DFT results

CsCl-type ScAl(110) with one adsorbed Cl atom per cell, 128 Å² surface cell; r2SCAN (remark: the bare face reconstructs in this cell); mean Sc-Cl bond length between added atoms and substrate: 2.53 angstrom